At the ωB97M-V//r2SCAN+rVV10 level, the reaction O-H* + Ru(dmbd)(CO)3 → O-Ru(CO)3(dmbd·H)* (Ru(dmbd)(CO)3 = tricarbonyl(2,3-dimethylbutadiene)ruthenium) at a full inhibitor layer of bis(dimethylamino)dimethylsilane (bound by SiMe2(NMe2)2 + H* → SiC4H12N* + C2H7N; 0.7 per nm²) on SiOCH, modeled as methylated amorphous SiO2 with 2.8 Si-CH3 and 1.4 OH per nm² (1.45 nm² supercell) (remark: not checked against measurements; one patch of a glass that a learned potential made; the slab may have a lower form) shows a transition-state energy relative to the separated reactants of 2.64 eV, an activation barrier relative to the adsorbed state of 3.32 eV, a shift of the transition-state energy by the inhibitor, inhibited less uninhibited surface, each at its best site of 2.14 eV and a reaction energy to the adsorbed products, relative to the separated reactants of 1.86 eV.

At the HSE06 hybrid DFT level, 1T-PtS2 (monolayer, free-standing), defect: O adatom (remark: such sites, shapes and spins missed their lab check) shows a μ_spin, net, at charge +1 of 1 μ_B, a nearest-neighbour O–S distance in charge state +1 of 1.46 Å, an O height above the top atomic layer in charge state +1 of 1.39 Å, a Bader charge of O for the defect in charge state +1 of -1.16 e, a μ_spin, net, at charge 0 of 0.0 μ_B and a nearest-neighbour O–S distance in charge state 0 of 1.46 Å.

At the HSE06 ΔSCF level, an O atom (bonded to 4 Al at 1.82 to 2.03 Å; 2.8 Å into the amorphous Al2O3 from the interface) in a stack of Al2O3/In0.5Ga0.5As(110) interface (remark: atoms' shifts narrowly missed their lab check; one small model of the interface; the alloy is an ordered stand-in) shows an O 1s core-electron binding energy shift (ΔCEBE), with the a-Al2O3 interior average set to zero of -0.01 eV.

At the r2SCAN+rVV10 level, the reaction [CH3O3S]* + Ru(tmm)(CO)3 → [CH3O3S]Ru(tmm)(CO)2* + CO (Ru(tmm)(CO)3 = tricarbonyl(trimethylenemethane)ruthenium) at a full inhibitor layer of methanesulfonic acid (bound by MeSO3H → CH3SO3* + ½ H2; 5.7 per nm²) on bare ruthenium(0001) (1.57 nm² supercell) (remark: not checked against measurements; a product has no bond to the surface, and might desorb) shows a reaction energy to the adsorbed products, relative to the separated reactants of 0.36 eV and a ΔE_rxn (separated reactants → separated products) of 0.48 eV.

According to LAK on r2SCAN geometries, an O atom (bonded to 4 Ga; 3.46 Å from the defect) at an O vacancy holding one H (charge -1; as H on metal; the missing O was bonded to 3 Ga; nearest metals Ga at 1.9 Å, Ga at 1.9 Å, Ga at 2.3 Å, Zn at 3.2 Å and Ga at 3.3 Å) in amorphous gallium-zinc oxide (2:1 Ga:Zn) (remark: such values missed their lab check; a learned potential made the glass; metals trap two of the electrons, and in HSE06 such forms are almost never as stable as charge +1) has a nuclear quadrupole coupling constant C_Q of ¹⁷O of 2.78 MHz.

According to ωB97M-V/C-PCM//B3LYP-D4, acidic Ga–As hydrolysis (cluster: GaCl2(H2O)-AsH2, model for: GaAs, etchant: aq. H3O⁺) (with 3 extra water molecules treated explicitly, 1 mol L⁻¹ etchant, via hydrolysis) (remark: this method missed its lab check; the change with temperature is unreliable; the metal has fewer neighbors than in many solids, so may react far more easily than its film; the metal may hold too few waters; ωB97M-V's barriers on metals are below measured ones) has a base-10 logarithm of the per-bond Eyring rate in s⁻¹ at 80 °C and an etchant concentration of 1 mol L⁻¹ of -0.1 and a base-10 logarithm of the per-bond Eyring rate in s⁻¹ at 160 °C and an etchant concentration of 1 mol L⁻¹ of 0.4.

According to r2SCAN+rVV10 with HSE06 band edges, an interstitial F atom in alpha-GeSe (Pnma, No. 62) (at the chemical-potential limit giving the lowest formation energy, Δμ(F) = -3.34 eV (elemental reference)) (remark: a lower state may be missing; not checked against measurements) has an energy of formation for net charge +1 with the electron chemical potential at the VBM of 0.24 eV, an energy of formation for net charge -1 with the electron chemical potential at the VBM of 1.96 eV and an energy of defect formation with the Fermi level at the gap centre of 0.92 eV.

According to optB88-vdW//rev-vdW-DF2, the surface reaction MoOBr3_ads → MoBr3_ads + O_ads on single-crystal Mo(321) (remark: the same calculation in rev-vdW-DF2 missed its lab check; further bonds break past the saddle; the top lies below the separated reactants or products) has an E_a from the adsorbed reactant of 0.28 eV.

According to optB86b-vdW on r2SCAN geometries, an interstitial W atom in TiSi2 (titanium silicide) (Fddd, No. 70) (remark: not checked against measurements; it pushes an atom of Ti off its site) has a dissolution energy of W, referenced to bulk W of 3.13 eV.

At the LDA on r2SCAN+rVV10 geometries level, a vacuum-separated ZrO2 (001) slab containing 7 cation planes and constructed from the tetragonal structure (space group P42/nmc) (Miller indices referred to a 3.6 × 3.6 × 5.2 Å cell, clean surface) (remark: not checked against measurements) shows a surface energy per unit area (mean of both faces) of 1.66 J/m^2, a relative energy ΔE referenced to monoclinic P21/c bulk of 437.8 meV per cation, an E(parent bulk) − E(monoclinic P21/c bulk) of 54.7 meV per cation and an absolute vacuum-level difference between the two surfaces of 0.01 eV.

According to r2SCAN+rVV10//rev-vdW-DF2, Cu(CH3C(O)CHC(CH2)O)(acac) adsorbed on Al-terminated θ-CuAl2(001) (acac: acetylacetonate) (remark: the same calculation in rev-vdW-DF2 missed its lab check; the surface itself rearranges; a bond is so stretched that an adsorbate may be little more than its pieces) has a formation energy w.r.t. Cu(s) + CH4(g) + H2O(g) + H2(g) of 8.07 eV.

According to CCSD(T)//ωB97X-D3(BJ), the gas-phase dissociative electron attachment e⁻ + MoO2ClBr → MoO2Cl + Br⁻ (remark: not checked against measurements; some of this molecule's thresholds have a large triples correction) has a reaction threshold energy from thermochemistry at 0 K of 0.31 eV.

According to r2SCAN meta-GGA, H_i defect in amorphous In-Ga-Zn oxide, cation ratio In:Ga:Zn = 3:2:1 (charge: +1, geometry: hydroxyl, O–Ga: 1.87 Å, O–In: 2.18 Å, H to next O: 1.46 Å) (remark: a learned potential made the glass; this method's wavenumbers just missed their lab check) has a calculated harmonic O-H stretch frequency of 2492 cm⁻¹, a length of the O–H bond of 1.028 Å and a H Bader charge of 0.64 e.

According to r2SCAN meta-GGA, an O atom (bonded to 1 In, 1 Ga and 2 Zn; 2.88 Å from the defect) at interstitial H (charge -1; as a hydroxyl; nearest metals Zn at 2.3 Å, In at 2.6 Å, Zn at 2.9 Å, In at 2.9 Å and Ga at 2.9 Å) in InGaZnO4 in a low-density amorphous state at 5.53 g/cm³ (remark: not checked against measurements; a learned potential made the glass; metals trap two of the electrons, and in HSE06 such forms are almost never as stable as charge +1; without the cell's charged background, about 0.2 eV higher per unit of positive charge; with the core hole its sign may differ) has an initial-state O 1s core-level shift (CLS) from the mean O binding energy in the defect-free film of -0.65 eV and an O 1s binding energy shift without final-state effects, relative to the same atom in the absence of the defect of -0.66 eV.

At the r2SCAN meta-GGA level, an O atom (bonded to 1 In and 2 Ga; to 2 In and 2 Ga without the defect; 2.78 Å from the defect) at an O vacancy holding one H (charge -1; as H on metal; the missing O was bonded to 1 In and 2 Ga; nearest metals In at 1.5 Å, Ga at 1.7 Å, Ga at 2.7 Å, Ga at 3.5 Å and In at 3.7 Å) in amorphous indium-gallium oxide (1:1 In:Ga) (remark: not checked against measurements; a learned potential made the glass; metals trap two of the electrons, and in HSE06 such forms are almost never as stable as charge +1; without the cell's charged background, about 0.2 eV higher per unit of positive charge; with the core hole its sign may differ) shows an initial-state O 1s core-level shift (CLS) from the mean O binding energy in the defect-free film of 0.14 eV and an O 1s binding energy shift without final-state effects, relative to the same atom in the absence of the defect of 0.22 eV.

At the r2SCAN + a Boltzmann size-effect model level, MoNi3 (Pmmn) ((010) top surface, current in that plane and perpendicular to [100], single crystal with fully diffuse surfaces, with the a axis shorter than b) (remark: not checked against measurements; its bulk resistivity comes from a calculation that missed its lab check) shows a film resistivity ρ at t = 5 nm, T = 295 K of 117 micro-ohm cm, a film resistivity ρ at t = 10 nm, T = 295 K of 85.9 micro-ohm cm and a film resistivity ρ at t = 20 nm, T = 295 K of 70.5 micro-ohm cm.